Crystal & Space group & System & Theory & Remark & Result \\
\hline
Ru$_5$PdGe$_3$ & Amm2, #38 & on the lattice of PdPt5Ge3 & DFT (LDA) & - & electronic DOS in a window of about ±0.2 eV centered on the Fermi energy 1.287 states/eV per atom; highest spin moment of any atom 0.002 μ_B \\
GaAgTi & P6$_3$/mmc, #194 & +0.5% biaxial strain in the (0001) plane & DFT (r2SCAN) & - & electronic DOS in a window of about ±0.2 eV centered on the Fermi energy 0.865 states/eV per atom; average in-plane normal stress (+ tensile, − compressive) 1.349 GPa \\
D022 Pd$_3$Ta & - & at 20 GPa & DFT (LDA) & - & electronic DOS in a window of about ±0.2 eV centered on the Fermi energy 0.344 states/eV per atom; ⟨v$_F$⟩ 5.507 10⁵ m/s \\
U$_2$NBiSe$_2$ & P-4m2, #115 & - & SOGGA & - & electronic DOS in a window of about ±0.2 eV centered on the Fermi energy 1.918 states/eV per atom; spin polarization near the Fermi level 80.72 %; highest spin moment of any atom 2.241 μ_B \\
CoIrSc$_4$ & P4/mmm, #123 & - & optPBE-vdW & doubtful & electronic DOS in a window of about ±0.2 eV centered on the Fermi energy 0.881 states/eV per atom \\
Al$_2$NiCo$_2$Ru & P3m1, #156 & - & DFT (LDA) & - & electronic DOS in a window of about ±0.2 eV centered on the Fermi energy 1.036 states/eV per atom; spin polarization near the Fermi level 8.58 %; highest spin moment of any atom 0.351 μ_B \\
Cu2Nb2SeS5 & Cm & - & WC & - & electronic DOS in a window of about ±0.2 eV centered on the Fermi energy 0.075 states/eV per atom \\
PtCo$_2$FeN & P4/mmm, #123 & -1% biaxial strain in the (001) plane & DFT (LDA) & - & electronic DOS in a window of about ±0.2 eV centered on the Fermi energy 0.983 states/eV per atom; spin polarization near the Fermi level -40.02 %; highest spin moment of any atom 2.366 μ_B; energy relative to the unstrained structure 3.704 meV/atom; average in-plane normal stress (+ tensile, − compressive) -5.763 GPa \\
Cr$_2$Mo$_3$ & P4/mmm, #123 & - & SCAN & - & electronic DOS in a window of about ±0.2 eV centered on the Fermi energy 0.517 states/eV per atom \\
Sn$_4$GaMg$_3$Sr$_2$ & P-4m2, #115 & - & DFT (PBEsol) & doubtful & electronic DOS in a window of about ±0.2 eV centered on the Fermi energy 0.260 states/eV per atom \\
UAsTe & P4/nmm, #129 & - & DFT (r2SCAN) & - & electronic DOS in a window of about ±0.2 eV centered on the Fermi energy 0.968 states/eV per atom; spin polarization near the Fermi level 85.08 %; isotropic shear modulus μ (Hill approximation) 39.24 GPa; Young's modulus E in the Hill approximation 98.85 GPa; C11 122.6 GPa; C12 48.66 GPa \\
Co$_3$Mo & I4/mmm, #139 & on the lattice of CrCo3 & DFT (r2SCAN) & - & electronic DOS in a window of about ±0.2 eV centered on the Fermi energy 0.577 states/eV per atom; ⟨v$_F$⟩ 3.758 10⁵ m/s; spin polarization near the Fermi level -3.42 %; highest spin moment of any atom 1.248 μ_B \\
Ti7Ni & I4/mmm & - & hybrid DFT (HSE06) & - & electronic DOS in a window of about ±0.2 eV centered on the Fermi energy 0.880 states/eV per atom \\
Pt5Ni4Co & P4/mmm & - & MGGAC & - & electronic DOS in a window of about ±0.2 eV centered on the Fermi energy 0.812 states/eV per atom; spin polarization near the Fermi level -58.74 %; highest spin moment of any atom 2.191 μ_B \\
Ni$_2$Zr$_3$HfGe$_2$Si$_2$ & Cm, #8 & - & DFT (r2SCAN) & doubtful: the average over energy may be far from the value at the Fermi level itself, and can even change the other way & electronic DOS in a window of about ±0.2 eV centered on the Fermi energy 0.543 states/eV per atom \\
W$_2$NbGe$_2$Si$_4$ & Fmm2, #42 & -0.75% uniaxial strain along [010] & hybrid DFT (HSE06) & - & electronic DOS in a window of about ±0.2 eV centered on the Fermi energy 0.239 states/eV per atom \\